Calculated properties

cubic Mo (Im-3m), F-H complex (off-center substitutional F at the Mo site, interstitial H), 108-site supercell by RPBE on rescaled r2SCAN geometries (remark: not checked against measurements; may include binding to the vacancy beside F; the interaction reaches far, so further shells and periodic images may matter; only an order of magnitude, with no vibrational entropy) -> log₁₀ K_pair at 100 °C (dilute-limit equilibrium ratio of pair concentration to the product of isolated-solute concentrations, all per host atom) 12.1, log₁₀ K_pair at 400 °C (dilute-limit equilibrium ratio of pair concentration to the product of isolated-solute concentrations, all per host atom) 6.7
cubic Cu (Fm-3m), pair of substitutional nickel (replacing copper) and interstitial nitrogen atoms, 108-site supercell by PBEsol on rescaled r2SCAN geometries (remark: not checked against measurements; only an order of magnitude, with no vibrational entropy) -> log₁₀ K_pair at 100 °C (dilute-limit equilibrium ratio of pair concentration to the product of isolated-solute concentrations, all per host atom) 5.6, log₁₀ K_pair at 400 °C (dilute-limit equilibrium ratio of pair concentration to the product of isolated-solute concentrations, all per host atom) 3.4